First-principles data

According to derived from r2SCAN and from the RPA on formation and cohesion (on r2SCAN's orbitals), pyrite-type OsS2 (Pa-3) has an excess of the RPA's formation energy over the functional's of 0.046 eV per atom.
At the derived from r2SCAN and from the RPA on formation and cohesion (on r2SCAN's orbitals) level, tetragonal Sr2GaTaO6 (strontium gallium tantalum oxide) (I4/m) shows an excess of the RPA's formation energy over the functional's of -0.009 eV per atom.